First-principles data

We ran r²SCAN+rVV10 on the (001) surface of Hg2Cd2ZnTe5 [I-4m2] (remark: may be polar) and found that its γ_surf is 1.06 J/m².
We ran r²SCAN on the (100) PdBe5 surface [F-43m] and found that its γ_surf is 2.50 J/m².
When the (2-1-12) SrSiTeO6 surface [P312] is calculated with r²SCAN, the γ_surf is 1.03 J/m².
When the (211) Tl2LaBr5 surface [Pnma] is calculated with r²SCAN+rVV10, the γ_surf is 0.33 J/m².
When the (100) V2H surface [P42/mnm] is calculated with r²SCAN, the γ_surf is 2.31 J/m².
When the (110) surface of NaPd3H4 [Pbam] is calculated with r²SCAN, the γ_surf is 0.66 J/m².
When the (10-10) surface of β-V2N [P-31m] is calculated with r²SCAN, the γ_surf is 3.02 J/m².
When the (101) surface of PtBe2 [I4/mmm] is calculated with r²SCAN, the γ_surf is 1.52 J/m².
When the (001) Be2PO3N surface [P21/m] is calculated with r²SCAN, the γ_surf is 0.30 J/m².
When the (110) tetragonal TlInSe2 surface is calculated with r²SCAN, the γ_surf is 0.16 J/m².
When the (110) surface of Ag2BeGeTe4 [I-4] is calculated with r²SCAN+rVV10, the γ_surf is 0.54 J/m².
When the (001) SrTi2O5 surface [Cmmm] is calculated with r²SCAN, the γ_surf is 0.92 J/m².
When the (101) surface of CdV4O11 [C2/m] is calculated with r²SCAN, the γ_surf is 0.35 J/m².
When the (011) ordered Cs2TeSe1.5S0.5 surface [Pm] is calculated with r²SCAN+rVV10, the γ_surf is 0.25 J/m².
We ran r²SCAN on the (11-20) Tb2Fe12As7 surface [P-6] and found that its γ_surf is 1.24 J/m².
We ran r²SCAN on the (1-11) surface of CuGaGeSiAs2P2 [P1] (remark: may be polar) and found that its γ_surf is 0.99 J/m².